First-principles data

the reaction Ni(CH2CHCH2)(Cp)* → Ni(CH2CHCH2)* + (Cp)* on Al/Ni-terminated NiAl(110) precovered with 4.3 C2H5 per nm² (0.94 nm² cell) was studied in RPBE//rev-vdW-DF2 (remark: the layer rearranges into a higher form than its reference, and a lower one may exist; a lower path, on which other bonds change too, may exist; a lower path may have been missed; only an estimate, as no saddle converged), where its transition-state energy referenced to the vapour-phase reactant equals 4.83 eV.